Computed values

Compound & Case & Method & Perpendicular kinetic energy E$_⊥$ of AlF at 16.58 fs [eV] & Perpendicular kinetic energy E$_⊥$ of AlF at 35.56 fs [eV] & Perpendicular kinetic energy E$_⊥$ of AlF at 58.45 fs [eV] & Perpendicular kinetic energy E$_⊥$ of AlF at 84.6 fs [eV] & Perpendicular kinetic energy E$_⊥$ of AlF at 120.56 fs [eV] & Perpendicular kinetic energy E$_⊥$ of AlF at 166.33 fs [eV] \\
\hline
surface obtained by adding 2.2 F atoms per nm² to bare Al(110) & recoil ejection of AlF from the surface, individual trajectory after a 2.483 eV surface-normal kick toward the vacuum on AlF as a whole, linked to the slab by 7 Al–Al bonds, its Al located 1.67 Å below the uppermost atom, 0.90 nm² cell at 0 K & r2SCAN molecular dynamics & 2.13 & 1.49 & 0.94 & 0.60 & 0.35 & 0.22 \\